{"compound": "SnYMg14", "space_group": "No. 187", "method": "AM05", "density of states within about 0.4 eV of the Fermi energy [states/eV per atom]": 0.523}
{"compound": "AgSrP(11-20) surface", "space_group": "No. 194", "system": "thickness t = 8.7 Å", "method": "LDA", "calculated direct gap Eg,dir [eV]": 0.401}
{"compound": "BaAu4In6", "space_group": "P-6m2", "method": "r²SCAN", "remark": "doubtful", "density of states within about 0.4 eV of the Fermi energy [states/eV per atom]": 0.365}
{"compound": "CrScAs2", "space_group": "No. 166", "method": "r²SCAN", "formation energy from the elements [eV atom⁻¹]": -0.95}
{"compound": "BiZr6Sb", "space_group": "No. 200", "system": "Al at the Sb position, 1 of 8 replaced", "method": "r²SCAN+D3(BJ)", "density of states within about 0.4 eV of the Fermi energy [states/eV per atom]": 1.224}
{"compound": "CoIr2Ru(100) surface", "space_group": "No. 139", "system": "thickness t = 7.5 Å", "method": "vdW-DF2", "remark": "doubtful: it includes the strain energy of another functional's geometry", "surface energy [J/m2]": 2.15}
{"compound": "In3Pt2La3", "space_group": "No. 189", "method": "HSE06", "density of states within about 0.4 eV of the Fermi energy [states/eV per atom]": 0.524}
{"compound": "MoTi4C4(001) surface", "space_group": "No. 87", "system": "thickness t = 6.5 Å", "method": "r²SCAN", "density of states within about 0.2 eV of the Fermi energy [states/eV per atom]": 0.401}